First-principles data

formula & space group & method & result \\
\hline
Sc2Hf2Ag & I4/mmm & r²SCAN & states at the Fermi level per eV per atom of its element (Sc 3d) 1.07; states at the Fermi level per eV per atom of its element (Hf 5d) 0.83; states at the Fermi level per eV per atom of its element (Ag 4d) 0.041 \\
MnGa4 & Im-3m & r²SCAN & states at the Fermi level per eV per atom of its element (Mn 3d) 0.28; states at the Fermi level per eV per atom of its element (Ga 4s) 0.011; states at the Fermi level per eV per atom of its element (Ga 4p) 0.19 \\
LaAuAs2 & Pnma & r²SCAN & states at the Fermi level per eV per atom of its element (La 5d) 0.083; states at the Fermi level per eV per atom of its element (La 4f) 0.040; states at the Fermi level per eV per atom of its element (Au 5d) 0.041; states at the Fermi level per eV per atom of its element (As 4s) 0.012; states at the Fermi level per eV per atom of its element (As 4p) 0.15 \\
NaCuTiTeSe2 & P21/m & r²SCAN & states at the Fermi level per eV per atom of its element (Cu 3d) 0.074; states at the Fermi level per eV per atom of its element (Ti 3d) 0.69; states at the Fermi level per eV per atom of its element (Te 5s) 0.001; states at the Fermi level per eV per atom of its element (Te 5p) 0.18; states at the Fermi level per eV per atom of its element (Se 4p) 0.043 \\
ordered BaZn2In0.5Al1.5 & P-4m2 & r²SCAN & states at the Fermi level per eV per atom of its element (Ba 5d) 0.68; states at the Fermi level per eV per atom of its element (Zn 3d) 0.013; states at the Fermi level per eV per atom of its element (In 5s) 0.052; states at the Fermi level per eV per atom of its element (In 5p) 0.42; states at the Fermi level per eV per atom of its element (Al 3p) 0.58 \\
CaLa2Ni9 & R-3m & r²SCAN & states at the Fermi level per eV per atom of its element (Ca 3d) 0.13; states at the Fermi level per eV per atom of its element (La 5d) 0.28; states at the Fermi level per eV per atom of its element (La 4f) 0.035; states at the Fermi level per eV per atom of its element (Ni 3d) 0.55 \\
Rb2AgPbF6 & Fm-3m & r²SCAN & states at the Fermi level per eV per atom of its element (Ag 4d) 0.46; states at the Fermi level per eV per atom of its element (Pb 6s) 0.32; states at the Fermi level per eV per atom of its element (Pb 6p) 0.014; states at the Fermi level per eV per atom of its element (F 2p) 0.11 \\
Sc3Cu2Ge4 & C2/m & r²SCAN & states at the Fermi level per eV per atom of its element (Sc 3d) 0.49; states at the Fermi level per eV per atom of its element (Cu 3d) 0.074; states at the Fermi level per eV per atom of its element (Ge 4s) 0.013; states at the Fermi level per eV per atom of its element (Ge 4p) 0.17 \\
YCu2Sb2O4Se2 & I4/mmm & r2SCAN+rVV10 & states at the Fermi level per eV per atom of its element (Y 4d) 0.012; states at the Fermi level per eV per atom of its element (Cu 3d) 0.32; states at the Fermi level per eV per atom of its element (Sb 5s) 0.033; states at the Fermi level per eV per atom of its element (Sb 5p) 0.048; states at the Fermi level per eV per atom of its element (O 2p) 0.014; states at the Fermi level per eV per atom of its element (Se 4p) 0.53 \\
Y5Te4S & I4/mmm & r2SCAN+rVV10 & states at the Fermi level per eV per atom of its element (Y 4d) 0.64; states at the Fermi level per eV per atom of its element (Te 5s) 0.007; states at the Fermi level per eV per atom of its element (Te 5p) 0.089; states at the Fermi level per eV per atom of its element (S 3p) 0.041 \\
Sr4PtN & C2/c & r²SCAN & states at the Fermi level per eV per atom of its element (Sr 4d) 0.43; states at the Fermi level per eV per atom of its element (Pt 5d) 0.081; states at the Fermi level per eV per atom of its element (N 2p) 0.25 \\
Mg5PtAu6 & Immm & r²SCAN & states at the Fermi level per eV per atom of its element (Pt 5d) 0.27; states at the Fermi level per eV per atom of its element (Au 5d) 0.051 \\
La2IrGe3 & Pmm2 & r²SCAN & states at the Fermi level per eV per atom of its element (La 5d) 0.52; states at the Fermi level per eV per atom of its element (La 4f) 0.089; states at the Fermi level per eV per atom of its element (Ir 5d) 0.61; states at the Fermi level per eV per atom of its element (Ge 4s) 0.028; states at the Fermi level per eV per atom of its element (Ge 4p) 0.31 \\
Sc5CuIn3 & P63/mcm & r²SCAN & states at the Fermi level per eV per atom of its element (Sc 3d) 0.95; states at the Fermi level per eV per atom of its element (Cu 3d) 0.19; states at the Fermi level per eV per atom of its element (In 5s) 0.009; states at the Fermi level per eV per atom of its element (In 5p) 0.52 \\
Sr2CaPt4In3 & P-4m2 & r²SCAN & states at the Fermi level per eV per atom of its element (Sr 4d) 0.38; states at the Fermi level per eV per atom of its element (Ca 3d) 0.29; states at the Fermi level per eV per atom of its element (Pt 5d) 0.28; states at the Fermi level per eV per atom of its element (In 5s) 0.087; states at the Fermi level per eV per atom of its element (In 5p) 0.60 \\
V3GaC & Cmcm & r²SCAN & states at the Fermi level per eV per atom of its element (V 3d) 0.82; states at the Fermi level per eV per atom of its element (Ga 4s) 0.011; states at the Fermi level per eV per atom of its element (Ga 4p) 0.10; states at the Fermi level per eV per atom of its element (C 2p) 0.042 \\
Nb2VRu5 & Pbam & r²SCAN & states at the Fermi level per eV per atom of its element (Nb 4d) 0.20; states at the Fermi level per eV per atom of its element (V 3d) 0.33; states at the Fermi level per eV per atom of its element (Ru 4d) 0.38 \\
Zr4FeN2 & Cmcm & r²SCAN & states at the Fermi level per eV per atom of its element (Zr 4d) 0.43; states at the Fermi level per eV per atom of its element (Fe 3d) 0.71; states at the Fermi level per eV per atom of its element (N 2p) 0.073 \\
ErCo12B6 & R-3m & r²SCAN & states at the Fermi level per eV per atom of its element (Er 5d) 0.26; states at the Fermi level per eV per atom of its element (Co 3d) 0.77; states at the Fermi level per eV per atom of its element (B 2p) 0.16 \\
Ba3SrIn2 & Pmc21 & r²SCAN & states at the Fermi level per eV per atom of its element (Ba 5d) 0.72; states at the Fermi level per eV per atom of its element (Sr 4d) 0.62; states at the Fermi level per eV per atom of its element (In 5s) 0.018; states at the Fermi level per eV per atom of its element (In 5p) 1.49 \\
Mg5Zn & P4/mmm & r²SCAN & states at the Fermi level per eV per atom of its element (Zn 3d) 0.005 \\
CeAuAl & Pnma & r²SCAN & states at the Fermi level per eV per atom of its element (Ce 5d) 0.94; states at the Fermi level per eV per atom of its element (Ce 4f) 0.85; states at the Fermi level per eV per atom of its element (Au 5d) 0.10; states at the Fermi level per eV per atom of its element (Al 3p) 0.71 \\
Ba2Sr6IrPt & Fm-3m & r²SCAN & states at the Fermi level per eV per atom of its element (Ba 5d) 1.50; states at the Fermi level per eV per atom of its element (Sr 4d) 0.58; states at the Fermi level per eV per atom of its element (Ir 5d) 0.22; states at the Fermi level per eV per atom of its element (Pt 5d) 0.097 \\
MgCu3Al2 & P4/mmm & r²SCAN & states at the Fermi level per eV per atom of its element (Cu 3d) 0.057; states at the Fermi level per eV per atom of its element (Al 3p) 0.21 \\
Sn2P3O10 & P21/m & r²SCAN & states at the Fermi level per eV per atom of its element (Sn 5s) 0.49; states at the Fermi level per eV per atom of its element (Sn 5p) 0.078; states at the Fermi level per eV per atom of its element (P 3p) 0.016; states at the Fermi level per eV per atom of its element (O 2p) 0.054 \\
Sr11In7 & Fm-3m & r²SCAN & states at the Fermi level per eV per atom of its element (Sr 4d) 0.27; states at the Fermi level per eV per atom of its element (In 5s) 0.010; states at the Fermi level per eV per atom of its element (In 5p) 0.42 \\
TaW4Cr & P4/mmm & r²SCAN & states at the Fermi level per eV per atom of its element (Ta 5d) 0.25; states at the Fermi level per eV per atom of its element (W 5d) 0.30; states at the Fermi level per eV per atom of its element (Cr 3d) 0.62 \\
Ca2CeTaN4 & P2/m & r²SCAN & states at the Fermi level per eV per atom of its element (Ca 3d) 0.21; states at the Fermi level per eV per atom of its element (Ce 5d) 0.21; states at the Fermi level per eV per atom of its element (Ce 4f) 1.60; states at the Fermi level per eV per atom of its element (Ta 5d) 0.37; states at the Fermi level per eV per atom of its element (N 2p) 0.059 \\
Sr2Rh2Sb & C2/c & r²SCAN & states at the Fermi level per eV per atom of its element (Sr 4d) 0.12; states at the Fermi level per eV per atom of its element (Rh 4d) 0.17; states at the Fermi level per eV per atom of its element (Sb 5s) 0.021; states at the Fermi level per eV per atom of its element (Sb 5p) 0.16 \\
Ta2Rh2Au & P4/mbm & r²SCAN & states at the Fermi level per eV per atom of its element (Ta 5d) 1.00; states at the Fermi level per eV per atom of its element (Rh 4d) 0.40; states at the Fermi level per eV per atom of its element (Au 5d) 0.19 \\
CaAu3AlSn & C2/c & r²SCAN & states at the Fermi level per eV per atom of its element (Ca 3d) 0.25; states at the Fermi level per eV per atom of its element (Au 5d) 0.054; states at the Fermi level per eV per atom of its element (Al 3p) 0.23; states at the Fermi level per eV per atom of its element (Sn 5s) 0.053; states at the Fermi level per eV per atom of its element (Sn 5p) 0.52 \\
Sc8HfZr2 & C2/m & r²SCAN & states at the Fermi level per eV per atom of its element (Sc 3d) 1.09; states at the Fermi level per eV per atom of its element (Hf 5d) 0.87; states at the Fermi level per eV per atom of its element (Zr 4d) 1.17 \\